Calculated properties

When the (010) facet of ordered ZnS$_{0.4}$Se$_{0.2}$Te$_{0.4}$ (Cm) (8.1 Å thick) is calculated with HSE06, the surface energy is 0.3 J/m2.
When the (010) facet of LaRuSi$_{2}$ (P2$_{1}$/m) (4.1 Å thick) is calculated with PBEsol, the surface energy is 1.5 J/m2.